DFT results

PRe₂ (Pnma), at the r2SCAN equilibrium geometry, lattice constants ordered b < a < c; PBEsol; average Fermi velocity 4.89 ×10⁵ m/s